Calculated properties

Task: estimate the r2SCAN result for Cd4CuNiLa2 (Amm2).
Answer: plasma frequency 3.03 eV, rms Fermi velocity 4.69 ×10⁵ m/s, resistivity times mean free path 26.4 ×10⁻¹⁶ Ω m², lowest plasma frequency 1.74 eV, highest plasma frequency 3.68 eV and resistivity times mean free path along best axis 18.8 ×10⁻¹⁶ Ω m²